DFT results

Crystal  Space group  System  Functional  Nearest-neighbor distance of Ti in bulk, q = +1 [Å]  Lowdin charge of Ti, bulk defect in charge state +1 [e]  Hirshfeld moment on the Ti atom in the bulk crystal (q = +1) [Bohr magnetons]
cubic germanium  Fd-3m  Ti interstitial at the perfect screw (0°) dislocation, Burgers vector 1/2⟨110⟩, line along ⟨110⟩, core structure: glide set, reconstructed with a double period, one defect per 16.1 Å of line  r²SCAN  2.57  0.62  1.62